First-principles data

| compound | case | method | remark | result |
|---|---|---|---|---|
| the reaction Ti(NH)I3* → Ti(HI)NI2* on N/Ti-terminated TiN(100) | - | RPBE//rev-vdW-DF2 | this method puts whole depositions too far uphill; a bond is so stretched that an adsorbate may be little more than its pieces | reaction energy (each species adsorbed separately) 2.12 eV |
| amorphous Si3N4 film surface with NH2 and NH site densities of 4.3 and 4.3 nm⁻², respectively | reaction N-H* + GeCl4 → N-GeCl3* + HCl, slab cell with a surface area of 1.16 nm² | ωB97M-V//r2SCAN+rVV10 | not checked against measurements; its edge-sharing tetrahedra may be unusually reactive; one patch of a glass that a learned potential made; the adsorbed by-product has given its proton to another atom; the slab has a lower form | reaction energy (from the separated reactants to the adsorbed products) -0.48 eV; desorption energy of the gaseous product 0.29 eV |
| bare Ru(0001) | reaction Ru(dmbd)(CO)3 → C9H9O3Ru* + H* (by C-H scission; Ru(dmbd)(CO)3 = tricarbonyl(2,3-dimethylbutadiene)ruthenium), 1.01 nm² cell | RPBE//r2SCAN+rVV10 | not checked against measurements; other bonds change too | reaction energy (from the separated reactants to the adsorbed products, with the surface annealed) -1.10 eV |
| cyclo[C(CHCH2)CHCHCHCH]* + O* → cyclo[C(CHCH)CHCHCHCH]* + OH* on Ni(111) | - | RPBE//rev-vdW-DF2 | not checked against measurements | reaction energy (each species adsorbed separately) 0.27 eV |
| the reaction NH2N* → NHN* + H* on Rh(111) | - | rev-vdW-DF2 | not checked against measurements | reaction energy (each species adsorbed separately) 0.14 eV |
| dissociation of adsorbed H2O into adsorbed OH and H on Ni/Si-terminated NiSi(010) (b < a < c setting) | - | rev-vdW-DF2 | not checked against measurements | reaction energy (each species adsorbed separately) -1.04 eV |
| the reaction CCCC* → CCC* + C* on Al/Sc-terminated Al3Sc(111) | - | r2SCAN+rVV10//rev-vdW-DF2 | not checked against measurements; an adsorbed atom has sunk below the surface | reaction energy (each species adsorbed separately) -0.66 eV |
| bare W(110) surface | reaction [C4H12NSi]* + Mo(NtBu)2(NMe2)2 → NMe2* + [C4H12NSi]Mo(NtBu)2(NMe2)* (Mo(NtBu)2(NMe2)2 = bis(tert-butylimido)bis(dimethylamido)molybdenum) at a full inhibitor layer of bis(dimethylamino)dimethylsilane (bound by SiMe2(NMe2)2 → SiC4H12N* + C2H6N*; 1.3 per nm²), slab cell with a surface area of 1.48 nm² | rev-vdW-DF2//r2SCAN+rVV10 | not checked against measurements | reaction energy (from the separated reactants to the adsorbed products) 0.53 eV |
| reaction Ir(EtCp)(cod)* + H* → Ir(cod)* + EtCpH* on Al/Ir-terminated IrAl(110) | EtCpH: 1-ethylcyclopentadiene, cod: 1,5-cyclooctadiene | r2SCAN+rVV10//rev-vdW-DF2 | this method puts whole depositions too far uphill | reaction energy (each species adsorbed separately) -2.29 eV |
| bare Ir(111) | reaction SiMe3* → SiMe2* + Me* (further dissociation; following SiMe3(NMe2) → SiMe3* + NMe2*; the grafted Si is bonded to one Ir of the surface), 1.02 nm² cell | rev-vdW-DF2//r2SCAN+rVV10 | not checked against measurements | reaction energy 0.03 eV; reaction energy (to the product, at the best site found) -0.38 eV |
| bare Cu(111) surface | reaction pyrrole → NC4H4* + H* (by N-H scission), slab cell with a surface area of 0.88 nm² | RPBE//r2SCAN+rVV10 | not checked against measurements | reaction energy (from the separated reactants to the adsorbed products, with the surface annealed) 1.00 eV |
| reaction Mo(PhEt)* + O* → Mo(cyclo[C(CHCH3)CHCHCHCHCH])* + OH* on Mo(111) | PhEt: ethylbenzene | r2SCAN+rVV10//rev-vdW-DF2 | this method puts whole depositions too far uphill | reaction energy (each species adsorbed separately) 0.36 eV |